Compound	Space group	Case	Functional	Theoretical E$_g$ [eV]
tetragonal NiP$_2$U	P4/nmm, No. 129	+1.5% equibiaxial strain in (001)	DFT (LDA)	0.0